Simulation summary

We ran Boltzmann equation in r²SCAN on HfPbGeO5 (P-1) (temperature: 300) and found that its mean lattice thermal conductivity at 300 K by the Boltzmann equation in r2SCAN is 1.96 W/(m K), its lattice thermal conductivity in its worst direction at 300 K by the Boltzmann equation in r2SCAN is 1.66 W/(m K), its ratio of the best direction's lattice thermal conductivity to the worst's at 300 K by the Boltzmann equation in r2SCAN is 1.40, its mean width of the phonons, as a share of their frequency, in r2SCAN at 300 K is 3.2 % and its share of the lattice thermal conductivity that is tunnelling between modes at 300 K by the Boltzmann equation in r2SCAN is 19.81 %. When the (13-2) surface plane of Ti2Ni3Li4O9 (C2/m) is calculated with r²SCAN, the surface energy is 0.9 J/m2.